Calculated properties

SnO, F substituting for O in a sheet, 25% F by DFT-PBEsol → near-Fermi-level density of states (DOS, window half-width ≈ 0.4 eV) 0.399 states/eV per atom
TiSn2S3Se3 [P3m1] by DFT-r2SCAN → near-Fermi-level density of states (DOS, window half-width ≈ 0.4 eV) 0.102 states/eV per atom
rhombohedral WMoB₄ [R3m, no. 160], point defect V_Mo⁰, calculated in a cell of 24 atoms by DFT-PBE → near-Fermi-level density of states (DOS, window half-width ≈ 0.4 eV) 0.268 states/eV per atom
trigonal PdNi₂ [P3̄m1, no. 164] by r2SCAN+rVV10 → near-Fermi-level density of states (DOS, window half-width ≈ 0.4 eV) 1.142 states/eV per atom, electron spin polarization in an energy window around E_F -72.30 %, maximum atom-resolved spin moment 0.858 Bohr magnetons
orthorhombic Ti₂CN [Pmmn, no. 59], point defect O_N, 1/8 substitution by DFT-PBE → near-Fermi-level density of states (DOS, window half-width ≈ 0.4 eV) 0.304 states/eV per atom
orthorhombic NbTi₃C₄ [Pmmm, no. 47] by DFT-PBE → near-Fermi-level density of states (DOS, window half-width ≈ 0.4 eV) 0.259 states/eV per atom
SnSi3C2Ge2 [Pm], P substituting for C (next to 3 Si and 1 Sn), 25% P by DFT-PBE → near-Fermi-level density of states (DOS, window half-width ≈ 0.4 eV) 0.143 states/eV per atom
rhombohedral cadmium tin phosphide (CdSnP₂) [R3m, no. 160] by DFT-PBE → near-Fermi-level density of states (DOS, window half-width ≈ 0.4 eV) 0.154 states/eV per atom